{"compound": "Al", "space_group": "Fm3̄m", "system": "migration of the oxygen interstitial, at the top of the highest barrier on the 3D diffusion pathway, 4 Al neighboring O", "method": "r²SCAN", "shortest O-Al distance [Å]": 1.80, "distance of O from the nearest ideal Al site [Å]": 1.50, "length of O's hop [Å]": 1.99}
{"compound": "NiAl", "space_group": "Pm3̄m", "system": "nitrogen-oxygen complex with each atom occupying its own nickel vacancy in an off-centre position, CsCl-type lattice, 108-site simulation cell, r(N–O) = 4.30 Å, nominal site separation 4.96 Å, coordination shells share no host atoms, 4 Al + 1 Ni around N, 3 Al + 1 Ni around O", "method": "r²SCAN", "shortest O-Al distance [Å]": 1.88, "displacement of O off the lattice site [Å]": 1.18}
{"compound": "interstitial O at the asymmetric 31° grain boundary (-5 -3 4)/(-3 2 1) in θ-CuAl2", "system": "site ranked 12 of 88 from the most stable by a learned potential, 0.91 solute atoms per nm²", "method": "r²SCAN", "shortest O-Al distance [Å]": 1.88, "Voronoi volume of the O solute [Å³]": 10.5}
{"compound": "NbAl3", "space_group": "I4/mmm", "system": "interstitial O, most stable site, O next to 5 Al and 1 Nb", "method": "r²SCAN", "shortest O-Al distance [Å]": 1.98, "shortest O-Nb distance [Å]": 2.17, "distance of O from the nearest ideal Al site [Å]": 1.92}